- Ge1 S1, two-dimensional (2D) nanosheet, biaxial in-plane strain ε = -2.4%: revPBE (remark: doubtful) me* 0.40 m_e
- rhombohedral ordered AlP0.5Sb0.5 (space group #160): DFT (LDA) (remark: doubtful: the gap is so narrow that the bands may be inverted) me* 0.13 m_e
- rhombohedral Al1 O3 Sc1 (space group #160): DFT (LDA) me* 1.48 m_e
- monoclinic La1 Na2 O4 Y1 (space group #12): LDA (VWN) me* 0.45 m_e
- CaMg2Bi2 (space group P-3m1), +3% uniaxial strain along [0001], other dimensions held: LDA (VWN) me* 0.03 m_e
- tetragonal Nb1 O6 Pb2 Sc1 (space group #123): mBJ (remark: doubtful) me* 0.55 m_e
- tetragonal ordered MgSn0.5Si0.5N2 (space group #82), uniaxially strained by -1.6% along [001]: DFT (LDA) me* 0.26 m_e
- ScAlN2 (space group R-3m): DFT-PBEsol me* 0.35 m_e
- monoclinic ordered Ge0.3Si0.7 (space group #8), uniaxially strained by -0.8% along [010]: GFN1-xTB (tight binding) (remark: doubtful: the gap is so narrow that the bands may be inverted) me* 0.33 m_e
- GeSi2N4 (space group R3m), +1.2% uniaxial strain along [1-100]: DFT-PBE me* 0.38 m_e
- monoclinic Ge1 N2 O1 Si1 (space group #4), (100)-plane biaxial strain: +0.75%: DFT-PBEsol me* 0.42 m_e
- hexagonal Al1 B5 N6 (space group #189), at a pressure of 1.5 GPa: GFN1-xTB (tight binding) me* 1.14 m_e